GaSb (gallium antimonide) in F-43m, no. 216, sulfur on the antimony sublattice at the Ga-core 90° Shockley partial dislocation, Burgers vector 1/6⟨112⟩, line along ⟨110⟩, glide plane (111), core structure: glide set, with the double-period reconstruction, one defect per 17.3 Å of line | r2SCAN | nearest-neighbor distance of S in bulk, q = +1: 2.54 Å | Lowdin charge of S, bulk defect in charge state +1: -0.11 e